First-principles data

When a single Nb adatom on a MoTe₂ monolayer is calculated with rev-vdW-DF2 (remark: the same calculation in r2SCAN+rVV10 missed its lab check on metal adatoms; a closer site of lower spin may have been missed; the adatom is metastable, as it's lower once it enters or rearranges the surface), the adsorption energy from the free atom (negative if bound) is -2.385 eV.

We ran DFT (r2SCAN) on an N atom (bonded to 6 Ti at 2.11 to 2.27 Å; bonded to the added Ti; in the electrode's outer plane) at Ti on Al's site (2.2 Å into the amorphous Al2O3 from the electrode's outer plane) in a stack of amorphous Al2O3 between TiN(001) electrodes with 5.2 more O per nm² (remark: one small model of the interface; the stack has a lower, rebuilt form) and found that its Bader charge of N (ground state) is -1.73 e.

When substitutional P on the Si site adjacent to substitutional Mg on the Si site in 4H-silicon carbide (space group No. 186) (4H polytype, charge 0, spin 1/2, on the quasi-cubic site of Si and the quasi-cubic site of Si, about C1 symmetry, nucleus: Si with 4 C at 1.85 to 1.91 Å, 1.85 Å from the atom with the most spin) is calculated with DD-PBE0 on HSE06 geometries, the net spin on the atom (in its Voronoi cell) is 0.004 electrons.

We ran harmonic transition-state theory on rev-vdW-DF2 on *HCOOH → *COOH + *H on N(CH₃)₂*-precovered Mo(110), 2.7 N(CH₃)₂* nm⁻² (in-plane cell area 1.12 nm²) (remark: this method missed its lab check on clean surfaces' barriers) and found that its log10 of the forward rate constant in s⁻¹ (200 °C) is 11.2, its log10 of the forward rate constant in s⁻¹ (300 °C) is 11.6, its log10 of the forward rate constant in s⁻¹ (400 °C) is 11.9 and its log10 of the backward rate constant in s⁻¹ (300 °C, per site at unit coverages) is 4.1.

We ran hybrid DFT (HSE06) on a near-interface O interstitial at Al₂SiO₅ on GaN(0001) (0.0 Å into the amorphous Al2SiO5 from interface 2, the N face, (000-1), of GaN against Al2SiO5, bonded to 1 Al + 3 Ga at charge +2, bonded to 1 Ga + 2 Si at charge -2) (remark: one site in one model) and found that its net spin moment (charge state 0) is 0.00 μB, its length of the O atom's shortest bond, to N (charge state 0) is 1.446 Å and its intrinsic atomic orbital (IAO) charge of the O atom (charge state 0) is -0.56 e.

When an O atom (bonded to 1 In and 2 Ga; to 2 In and 2 Ga without the defect; 3.48 Å from the defect) at interstitial H (charge -1; as a hydroxyl; nearest metals Zn at 2.3 Å, Zn at 2.4 Å, Ga at 2.5 Å, Ga at 2.6 Å and Zn at 2.7 Å) in amorphous In-Ga-Zn oxide (In:Ga:Zn = 2:3:1) is calculated with DFT (r2SCAN) (remark: such values missed their lab check; a learned potential made the glass; metals trap two of the electrons, and in HSE06 such forms are almost never as stable as charge +1), the quadrupole coupling C_Q of ¹⁷O is 4.56 MHz and the field-gradient asymmetry η is 0.58.

We ran PBEsol ΔSCF on r2SCAN+rVV10 geometries on an O atom (in C11H19O2Ti; bonded to C and Ti) of the adsorbed product of the step O-Ti(C5Me5)(OMe)2* + H2O → O-Ti(C5Me5)(OH)(OMe)* + MeOH (earlier: Ti(C5Me5)(OMe)3 binds at O-H and loses OMe as MeOH) on hydroxylated anatase TiO2(001), with 4.7 terminal OH per nm² (coverage 0.78 per nm²) (remark: its lab check passed, but had no case like this; the real surface's full reconstruction is left out; the product may have lower forms) and found that its core-level O 1s binding energy (from the vacuum level of the adsorbate-free surface, calibrated to one measured line) is 537.01 eV and its core-level O 1s binding-energy shift (relative to the substrate's own line) is 1.33 eV.

We ran ωB97X-D3(BJ) on the gas-phase addition W((CH3)3CN)2(N(CH3)2)2 + H2 → WH((CH3)3CNH)((CH3)3CN)(N(CH3)2)2 and found that its Hirshfeld charge on the W in the product is 0.59 e.

We ran PBEsol on rescaled r2SCAN geometries on the bound H–vacancy pair, with the vacancy on the Mo site, in molybdenum disilicide (space group No. 139) (H coordinated by 1 Si, vacancy formation energy included, H referenced to H₂ gas and removed Mo to elemental Mo) (remark: not checked against measurements; vacancy energies converge slowly with the cell's size in this crystal) and found that its solution energy (without zero-point energy) is 4.31 eV and its solution energy (with zero-point energy from r2SCAN) is 4.36 eV.

When the band of the Ge-H stretch of GeH2 bonded to Ge (the lower in wavenumber of 2 such; one mode per cell) at the reacting site after the step Ge2H6(g) → Ge2H5* + H* (at the two atoms of one dimer (bare Si and bare Ge)) on bare Si(001)-2×1 (in-plane cell area of 2.4 nm²) is calculated with rev-vdW-DF2 (remark: not checked against measurements; the product may have lower forms), the infrared intensity (per cell, field normal to the surface) is 8.5 km/mol.

We ran r2SCAN ΔSCF on an O atom (neighbours In at 2.20 Å (which has 6 O), In at 2.25 Å (6 O), In at 2.34 Å (6 O), In at 2.44 Å (4 O); 3.35 Å from the defect) at an O vacancy holding one H (charge -1; as H on metal; the missing O was bonded to 4 In; nearest metals In at 2.2 Å, In at 2.3 Å, In at 2.5 Å, In at 2.6 Å and Ga at 3.5 Å) in amorphous In-Ga-Zn oxide (In:Ga:Zn = 3:1:1) (remark: not checked against measurements; a learned potential made the glass; it may ionize in a larger cell; metals trap two of the electrons, and in HSE06 such forms are almost never as stable as charge +1; without the cell's charged background, about 0.2 eV higher per unit of positive charge) and found that its core-level O 1s binding-energy shift (relative to its element's mean in the defect-free film) is -1.10 eV.

When an O atom (bonded to 2 In and 1 Ga; 2.67 Å from the defect) at an O vacancy (charge +2; the missing O was bonded to 2 In and 2 Ga; nearest metals Ga at 2.3 Å, In at 2.4 Å, Ga at 2.4 Å, In at 2.4 Å and Ga at 3.3 Å) in a-InGaO (In:Ga = 1:2) is calculated with DFT (r2SCAN) (remark: not checked against measurements; a learned potential made the glass; without the cell's charged background, about 0.2 eV higher per unit of positive charge; with the core hole its sign may differ), the initial-state O 1s binding-energy shift (relative to its element's mean in the defect-free film) is 0.08 eV and the initial-state O 1s binding-energy shift (relative to the same atom without the defect) is 0.36 eV.

When the etch step *NH + HF(g) → F (on 1 Ga) + *NH-H (HF splitting its H-F bond) on OH- and H-covered (10-10) face of GaN (one OH on each topmost gallium, one H on each topmost nitrogen) (simulation cell of 0.99 nm²) is calculated with r2SCAN+rVV10 (remark: not checked against measurements), the activation barrier (from the adsorbed state) is 1.79 eV, the transition-state energy (relative to the separated reactants) is 0.92 eV and the reverse barrier is 0.28 eV.

We ran r2SCAN with HSE06 band edges on In on Al's site in GaAl3P4 (space group P-43m) (an ordered alloy) and found that its only stable charge is 0.00 e.

When the aqueous cleavage of the W-O bond of WO₂(OH)-OWO₂OH (a cluster model of WO₃) by oxalic acid (microsolvated by 3 additional H2O, etchant at 1 M, associative route (new group binds the metal first), not the lowest identified) is calculated with ωB97M-V/SMD//B3LYP-D4 (remark: this method missed its lab check; rough, as a constrained structure stands in for a saddle; the metal has fewer neighbors than in many solids, so may react far more easily than its film; the metal may hold too few waters; ωB97M-V's barriers on metals are below measured ones; forms with a further bridge, which can be much lower, were left out), the Gibbs energy barrier at 25 °C (largest rise from the reactants or any minimum reached first) is 43.6 kJ/mol.

We ran hybrid DFT (HSE06) on a P_Si substituent at a Si dangling-bond site with three N back-bonds near the Si₃N₄/polar-GaN interfaces (depth 5.1 Å in a-Si₃N₄ from interface 2 with the N face (000-1) of GaN) (remark: one site in one model) and found that its net spin moment (charge state -1) is 1 μB, its length of the P atom's shortest bond, to N (charge state -1) is 1.672 Å, its intrinsic atomic orbital (IAO) charge of the P atom (charge state -1) is 0.65 e and its largest Hirshfeld spin of one atom, on P (charge state -1) is 0.49 μB.

We ran binary-encounter-Bethe (BEB) theory on G0W0 levels//ωB97X-D3(BJ) on gaseous GaMe2I (name: iododimethylgallium) (remark: not checked against measurements) and found that its total electron-impact ionization cross section at 10 eV is 0.226 Å², its total electron-impact ionization cross section at 12 eV is 1.48 Å², its total electron-impact ionization cross section at 15 eV is 3.54 Å², its total electron-impact ionization cross section at 20 eV is 7.20 Å², its total electron-impact ionization cross section at 30 eV is 11.8 Å² and its total electron-impact ionization cross section at 50 eV is 14.9 Å².

When W on the Al site at the Σ3 (111)[1-10] symmetric tilt grain boundary of CsCl-type NiAl (1.76 solutes per nm² of boundary) is calculated with DFT (r2SCAN), the shortest W-Ni distance is 2.57 Å, the shortest W-Al distance is 2.94 Å, the Bader charge of the W solute is 0.54 e and the expansion normal to the boundary, relative to the clean one is 0.03 Å.

When Sn-doped InAlP₂ (P-4m2, 1.4×10²¹ cm⁻³, 12.5% of In sites substituted) (ordered alloy supercell, periodic charge-neutral doping, pristine r2SCAN lattice constants, SOC not included) is calculated with TASK on r2SCAN geometries (remark: the same calculation in HSE06 missed its lab check; the band edge that is followed isn't the host's outermost in this method; its carriers are neither clearly free nor bound), the calculated change in the band gap on doping (between the host-like band edges) is -0.069 eV.

When substitutional Ru on the Al site in ordered Ga₀.₈₇₅Al₀.₁₂₅As (space group No. 216) (ordered alloy) is calculated with hybrid DFT (HSE06), the zero phonon line (electron capture at charge +1) is 0.81 eV.

When the etch step (*N)2Si(OH)2 + HF(g) → (*N)SiF(OH)2 + *NH (HF breaking the Si-N back bond; once the site has reacted with 1 H2O; the site also has a dative bond to *NH2) on β-Si3N4(0001) with 6.0 NH2 and 6.0 NH per nm² (1.50 nm² cell) is calculated with HSE06-D3(BJ)//r2SCAN+rVV10 (remark: not checked against measurements; includes the relief of any strain from the step before; other bonds change too), the reaction energy (from the separated reactants to the product) is -1.72 eV.

We ran rev-vdW-DF2 on the band of the torsion of OH bonded to Si (mixed with the bend of OH bonded to Hf; the lower in wavenumber of 2 such; one mode per cell) at the reacting site before the step O-Hf(C5H5)(OH)2* + H2O → O-Hf(OH)3* + CpH (earlier: HfCp(NMe2)3 binds at O-H and loses NMe2 as HNMe2, then H2O replaces the grafted group's NMe2 with OH, releasing HNMe2 (twice)) on (101) surface of α-cristobalite SiO₂ with 4.9 Q³ silanols/nm² (in-plane cell area of 1.6 nm²) (remark: not checked against measurements; less sure, as it couples to atoms that were held) and found that its infrared intensity (per cell, field normal to the surface) is 15 km/mol.

When substitutional Sr on the Hf site adjacent to substitutional S on the O site in m-hafnia (charge 0, on the O site with 3 Hf at 2.04 to 2.14 Å, atom: Sr with 6 O at 2.26 to 2.48 Å and 1 S at 2.72 Å, part of the defect) is calculated with DFT (r2SCAN), the Bader charge of Sr (ground state) is 1.56 e.

When a shorted capacitor of polar (Pca21) ZrO2 (111) between Ru(0001) electrodes (6 cation planes thick, hcp Ru strained to fit the film, abrupt single-domain model, polarization counted from cubic fluorite, with 1/2 O removed and 1/2 F added for each outermost cation at its top interface, polarized toward the top interface) is calculated with PBEsol on r2SCAN+rVV10 geometries (remark: the same calculation in HSE06 missed its lab check), the electron barrier (interface that the polarization points away from) is 1.34 eV, the electron barrier (interface that the polarization points toward) is 1.46 eV, the hole barrier (interface that the polarization points away from) is 2.45 eV and the hole barrier (interface that the polarization points toward) is 2.33 eV.